Computed values

Q: What does hybrid DFT (HSE06) give for Al2Ga3N2Sb3 in R3m?
A: The volume is 21.4 Å³/atom.

Task: estimate the DFT (r2SCAN) result for Cu3Au-type InPt3.
Answer: minimum optical phonon frequency ω_min at the Γ point (imaginary modes negative) 99.00 cm⁻¹

Task: estimate the HSE12s result for MoN in P63/mmc (+1% uniaxial strain along [0001], other dimensions held) (remark: without LO-TO splitting).
Answer: highest Γ-point phonon frequency 645 cm⁻¹

Q: What does DFT (PBEsol) give for intermetallic Y2Ir2In in Immm?
A: The ρ(300 K) is 46.8 μΩ·cm.

Task: estimate the DFT (r2SCAN) result for ordered AlAs0.5Sb0.5 in R3m (uniaxial strain ε = +0.5% along [11-20]).
Answer: ΔE vs. the undeformed cell 0.195 meV atom⁻¹ and longitudinal stress in uniaxial tension (+) or compression (−) 0.483 GPa

Task: estimate the DFT (r2SCAN) result for intermetallic BaRh3Al2 in P6/mmm.
Answer: E_f -0.74 eV atom⁻¹

Q: What does r2SCAN+D3(BJ) give for Al2AgCuC2O2Cl8 in P1?
A: The computed bandgap energy is 3.91 eV.

Q: What does DFT (r2SCAN) give for Mg2YSbO6 in R3 (cell parameters taken from YCd2SbO6)?
A: The computed lowest direct band-gap energy E_dir is 3.578 eV.

Q: What does SG4 give for Li2SiSe3 in Imm2 (on the lattice of Li2GeSe3)?
A: The minimum optical phonon frequency ω_min at the Γ point (imaginary modes negative) is 52.50 cm⁻¹.

Q: What does BEEF-vdW give for CaSi2Al2 in P4/nmm?
A: The density of states within about 0.2 eV of the Fermi energy is 0.366 states/eV per atom.

Q: What does DFT (r2SCAN) give for Zn3HgSe2Te2 in P3m1?
A: The E_f is -0.53 eV atom⁻¹.

Q: What does PET-OMat-S (machine-learned potential) give for Y3As2Bi in P-3m1 (remark: without LO-TO splitting)?
A: The highest Γ-point phonon frequency is 186 cm⁻¹.